Simulation summary

## Y$_{3}$ScO$_{6}$ [R$\bar{3}$], Ir atom occupying a Sc lattice site (IrSc) (site 1 of 2), 1 in 4
hybrid DFT (HSE06) results
remark: doubtful: it includes the strain energy of another functional's geometry
substitution energy: 7.67 eV

## SrMn$_{2}$Sb$_{2}$ [P$\bar{3}$m1], Sn atom occupying a Sb lattice site (SnSb), 1 in 12
DFT (r2SCAN) results
remark: doubtful
net spin magnetization integrated over the cell: 0.332 μ_B
max. atomic spin moment m$_{s}$: 4.375 μ_B

## RuIr$_{2}$Cu$_{2}$Al$_{4}$ [C2], Fe atom occupying a Ru lattice site (FeRu), 1 in 4
DFT (r2SCAN) results
DOS near E$_{F}$ (about ±0.4 eV): 0.543 states/eV per atom
spin polarization near the Fermi level: -2.23 %
net spin magnetization integrated over the cell: 4.474 μ_B
max. atomic spin moment m$_{s}$: 2.650 μ_B

## TaMn$_{2}$Ga [Fm$\bar{3}$m], Nb atom occupying a Ta lattice site (NbTa), 1 in 8
PET-OMat-S (machine-learned potential) results
substitution energy: 0.15 eV

## ordered Hf$_{0.75}$Ti$_{0.25}$S$_{2}$ [P2]
DFT (r2SCAN) results
a: 5.679 Å
length of lattice vector b: 7.168 Å
cell length c: 6.284 Å

## Fe16InGa [C2/m]
PET-OMat-S (machine-learned potential) results
volume per atom: 12.1 Å³ per atom

## ordered In$_{0.25}$Al$_{0.75}$P$_{0.25}$As$_{0.75}$ [P3m1], neutral As monovacancy (VAs) (site 4 of 6), 48-atom cell
hybrid DFT (HSE06) results
theoretical width of the largest electronic gap close to E$_{F}$: 0.327 eV
theoretical occupied-unoccupied gap: 0.000 eV
max. atomic spin moment m$_{s}$: 0.079 μ_B

## silica (SiO$_{2}$) [C2/m], Pd atom occupying a Si lattice site (PdSi) (site 1 of 2), 1 in 12
hybrid DFT (HSE06) results
theoretical width of the largest electronic gap close to E$_{F}$: 3.209 eV
theoretical occupied-unoccupied gap: 1.976 eV
net spin magnetization integrated over the cell: 2 μ_B
max. atomic spin moment m$_{s}$: 0.693 μ_B
measured: undoped SiO2 (α-quartz, P3121): band gap = 8.9 eV